{"formula": "InAl2B2As5", "sg": "R3m", "case": "(11-20) surface, 3.8 Å film", "xc": "DFT (PBEsol)", "surface formation energy [J/m^2]": 0.4}